HSE06 gives arsenic substituting for oxygen in polar orthorhombic ZrO2 (on the 4a site with 3 Zr + 1 O neighbours at a mean 2.23 Å) a distance from the As atom to its nearest neighbour, Zr (charge -1) of 2.43 Å and a displacement of the As atom from the lattice site (charge -1) of 0.66 Å.